Computed values

At the r²SCAN+rVV10 level, RbCaSb [P4/nmm, no. 129] shows a bulk modulus B of 20 GPa.

At the r2SCAN level, Y3Rh9Sn3As2 [P-62m, no. 189] shows a bulk modulus B of 163 GPa.

According to r²SCAN+rVV10, La4Sb2AsP [P2/m, no. 10] has a bulk modulus B of 65 GPa.

According to r2SCAN, Ru2WGa [P4/mmm] has a bulk modulus B of 276 GPa.

According to r2SCAN, Li2Pr2Ge3 [Cmcm, no. 63] has a bulk modulus B of 65 GPa.

At the r2SCAN level, FrGdO2 [P63/mmc] shows a bulk modulus B of 81 GPa.

According to r2SCAN, La8Sc2In [C2/m, no. 12] has a bulk modulus B of 30 GPa.

According to r2SCAN, tetragonal scheelite BiVO4 [I41/a] has a bulk modulus B of 137 GPa. Measurements on BiVO4 (C2/c) find a bulk modulus of 150 GPa.